Within r2SCAN+rVV10, the etch step (*NH)(*O)SiF2 + HF(g) + H2O(g) → (*NH)SiF3 + *OH + H2O(g) (HF breaking the Si-O back bond, with H2O as the proton's relay; once the site has reacted with 1 HF) on NH₂/OH/NH-terminated a-Si₂N₂O (1.7, 3.4 and 3.4 groups/nm², respectively) (at the Si whose 1.62 Å bond ruptures, initially bound to F at 1.58 and 1.60 Å, O at 1.62 Å and N at 1.68 Å, lateral cell area 1.18 nm²) (remark: one patch of a glass that a learned potential made; one site of one small amorphous model; the saddle covers only a later part of the step; the surface is metastable, as it has a lower form) is found to have a Si-F distance at the transition state (a bond that the reaction forms) of 2.42 Å, a transition-state O-H distance, shorter of the two bonds made of 1.46 Å, an O-H distance at the TS (longer of the two bonds formed) of 2.46 Å, a fluorine–hydrogen separation in the transition state for the bond that breaks of 0.99 Å, an oxygen–hydrogen separation in the transition state for the bond that breaks of 0.97 Å and a silicon–oxygen separation in the transition state for the bond that breaks of 1.75 Å.